DFT results

With GGA-PBEsol, we obtain for ordered TiSi0.5Ge0.5 [No. 47] (-3% strain along [001], no Poisson relaxation) a mean nearest-neighbour (NN) spacing of 2.612 Å, a min. Ge–1NN distance of 2.612 Å and a maximum distance from Ge to its first-shell neighbors of 2.832 Å. With GGA-PBEsol, we obtain for HfCrCN [No. 156] (using the HfMoCN cell parameters) (remark: doubtful) a mean nearest-neighbour (NN) spacing of 2.171 Å and a mean bond length between the Cr site and its 6 nearest neighbours of 2.126 Å. With PBE+D3(BJ), we obtain for ScB5P6 [No. 189] (using the AlB5P6 cell parameters) a mean nearest-neighbour (NN) spacing of 1.884 Å and a mean bond length between the Sc site and its 3 nearest neighbours of 2.303 Å. With r²SCAN, we obtain for AlB2N3 [No. 36] (+1.6% biaxial strain in (010), no Poisson relaxation) a mean nearest-neighbour (NN) spacing of 1.616 Å, a min. B–1NN distance of 1.563 Å and a maximum distance from B to its first-shell neighbors of 1.666 Å. Calculations on TaNbCN [No. 156] (+2.4% biaxial strain in (0001), no Poisson relaxation) with GGA-PBE yield a mean nearest-neighbour (NN) spacing of 2.072 Å, a min. C–1NN distance of 2.063 Å and a maximum distance from C to its first-shell neighbors of 2.125 Å. With r²SCAN, we obtain for ScGa2In3N6 [No. 12] (+3% strain along [001], no Poisson relaxation) a mean nearest-neighbour (NN) spacing of 2.216 Å, a min. Ga–1NN distance of 2.179 Å and a maximum distance from Ga to its first-shell neighbors of 2.212 Å. With GGA-PBEsol, we obtain for Ga6PN5 [No. 157] (+1.5% biaxial strain in (0001), no Poisson relaxation) a mean nearest-neighbour (NN) spacing of 2.000 Å, a min. P–1NN distance of 2.292 Å and a maximum distance from P to its first-shell neighbors of 2.309 Å. Calculations on ceria (cerium dioxide) [No. 225] (+1.5% biaxial strain in (111), no Poisson relaxation) with GGA-PBEsol yield a mean nearest-neighbour (NN) spacing of 2.339 Å, a min. O–1NN distance of 2.339 Å and a maximum distance from O to its first-shell neighbors of 2.368 Å.